Formula, System, Method, Remark, Result
[Cu(NO₃)(H₂O)₃] dissolved in water, "tetrahedral, singlet, ligand bound by 1 O; ligand, in any protonation state: nitrate", ωB97M-V/SMD//B3LYP-D4 with no outer waters, -, ε_HOMO -8.415 eV; E_LUMO (possibly a diffuse state) 0.488 eV; Gibbs energy of solvation in a continuum solvent -131.6 kJ mol⁻¹; molecular electric dipole moment 15.26 D
Ta(NH)I₅* → TaI₅* + NH* on the N-terminated ε-TaN(101̄1) surface, -, r2SCAN+rVV10//rev-vdW-DF2, "the same calculation in rev-vdW-DF2 missed its lab check; may include the slab's own magnetism; a pose with a barely broken bond is lower; the path may rise further; the barrier may be far too high, as the path may not begin at the reactant's lowest pose; only an estimate, as no saddle converged; a reactant or product has no intact minimum", activation barrier relative to the adsorbed reactant 0.50 eV
a-SiO₂ slab with 4.1 surface OH per nm², "reaction [C2F3O2]* + MoO2Cl2 → Cl* + [C2F3O2]MoO2Cl at a full inhibitor layer of CF3COOH (bound by CF3COOH + OH* → C2O2F3* + H2O; 3.4 per nm²), less one molecule per cell,, 1.45 nm² cell", rev-vdW-DF2//r2SCAN+rVV10, not checked against measurements; one patch of a glass that a learned potential made; the slab has a lower form, "reaction energy before product desorption, relative to the separated reactants 0.24 eV; reaction energy between isolated reactants and isolated products 0.44 eV"
HCHO_ads → CH₂_ads + O_ads on silicon-terminated Mo₃Si(110), -, rev-vdW-DF2, this method missed its lab check, activation barrier relative to the adsorbed reactant 0.64 eV; apparent activation energy relative to the gas-phase reactant -0.66 eV